Germanium substituting for tantalum in Ba2RuTaO6 in Fm-3m, #225 (1 in 4) was studied in revTPSS, where its density of states within about 0.4 eV of the Fermi level equals 0.316 states/eV per atom, its spin polarisation near the Fermi level equals -69.08 %, its net spin moment of the cell equals 5.053 μB and its largest spin moment on one atom equals 0.926 μB.
Within WC, TaNbN in P31m, #157 is found to have a density of states within about 0.4 eV of the Fermi level of 0.408 states/eV per atom.
Within GFN1-xTB (tight binding), Si3C in P3m1 is found to have a density of states within about 0.4 eV of the Fermi level of 0.181 states/eV per atom.
Within DFT (LDA), zinc substituting for platinum in orthorhombic platinum silicide in Pnma, #62 (25% Zn) is found to have a density of states within about 0.4 eV of the Fermi level of 0.300 states/eV per atom.
Within LAK, C substituting for B in AlB2-type VB2 in P6/mmm (1 in 16) is found to have a density of states within about 0.4 eV of the Fermi level of 0.420 states/eV per atom.
Within r²SCAN+rVV10, a neutral zirconium vacancy (next to 4 C and 2 N) in Zr4C3N in Pm-3m, #221 (32-atom cell) is found to have a density of states within about 0.4 eV of the Fermi level of 0.182 states/eV per atom.
Phosphorus substituting for nitrogen (next to 6 Mo) in ordered W0.25Mo0.75N in P-3m1, #164 (1 in 16) was studied in DFT-PBEsol, where its density of states within about 0.4 eV of the Fermi level equals 0.414 states/eV per atom.
Nb6SnPb in Pm-3 was studied in DFT-PBEsol (remark: doubtful), where its density of states within about 0.4 eV of the Fermi level equals 1.042 states/eV per atom.